Calculated properties

Calculations on the band of the bend of OH bonded to two Hf (the highest in wavenumber of 4 such; one mode per cell) at the reacting site after the step O-H* + Hf(OMe)4 → O-Hf(OMe)3* + MeOH on hydroxylated (-111)-oriented monoclinic HfO2 surface with 2.3 × 10¹⁴ terminal and 2.3 × 10¹⁴ bridging OH per cm² (cell area 1.3 nm²) with PBEsol (remark: not checked against measurements; the product may have lower forms) yield an infrared intensity (per cell, field normal to the surface) of 2.4 km/mol. Calculations on the band of the skeletal bend at C bonded to three C and N (mixed with the C-C stretch of CH3 bonded to C; rock of CH3 bonded to C; the highest in wavenumber of 3 such; 5 modes per cell) at the reacting site after the step O-H* + Mo(NtBu)2(NMe2)2 → O-Mo(NtBu)2(NMe2)* + HNMe2 on low-cristobalite SiO2(101) (single-silanol coverage: 4.9 nm⁻²) (cell area 1.6 nm²) with PBEsol (remark: not checked against measurements; the product may have lower forms; rough, from few k-points) yield an infrared intensity (per cell, summed over both in-plane directions) of 330 km/mol. Calculations on the band of the wag of NH2 bonded to Hf and Si (one mode per cell) at the reacting site after the step N-H* + HfCl4 → N-HfCl3* + HCl on (NH2 + H)/Si(100)-(2×1) with one pair on every dimer and all pairs oriented alike along the row (cell area 1.2 nm²) with PBEsol (remark: not checked against measurements; the product may have lower forms; rough, from few k-points) yield an infrared intensity (per cell, summed over both in-plane directions) of 350 km/mol. With r²SCAN+rVV10, we obtain for the band of the bend of OH bonded to Ge (4 modes per cell) at the reacting site before the step O-H* + HfCl4 → O-HfCl3* + HCl on (OH + H)/Ge(100)-(2×1) with one pair on every dimer and all pairs oriented alike along the row (cell area 1.3 nm²) (remark: not checked against measurements; this method's intensities are noisy on Si and Ge, and weak ones by twofold or more) an infrared intensity (per cell, field normal to the surface) of 170 km/mol. Calculations on the band of the C-H stretch of CH3 bonded to N (the 2nd highest in wavenumber of 3 such; one mode per cell) at the reacting site after the step Hf(NEtMe)4 → Hf(NEtMe)3* + NEtMe* on bare beta-Si3N4 (0001) (cell area 1.5 nm²) with rev-vdW-DF2 (remark: not checked against measurements; the product may have lower forms) yield an infrared intensity (per cell, field normal to the surface) of 9.5 km/mol. Calculations on the band of the antisymmetric O-H stretch of hydrogen-bonded OH2 bonded to Zn (4 modes per cell) on hydroxylated wurtzite ZnO(10-10) slab bearing 3.0 terminal OH groups, 3.0 bridging OH groups and 3.0 H2O molecules per square nanometer (cell area 1.3 nm²) with rev-vdW-DF2 (remark: not checked against measurements) yield an infrared intensity (per cell, field normal to the surface) of 260 km/mol.